Simulation summary

When ordered Mg0.25Zn0.75Co (#123) is calculated with DFT-r2SCAN, the net magnetization is 0.79 μ_B/atom.
When LuSnO (#129) is calculated with MACE-MPA-0 (machine-learned potential), the mean atomic volume is 19.2 Å³ per atom.